DFT results

## LaZnGeI (R-3m)
r²SCAN+D3(BJ) results
atomic volume: 29 Å^3/atom

## Ba<sub>6</sub>SnO<sub>8</sub> (No. 225)
WC results
atomic volume: 21 Å^3/atom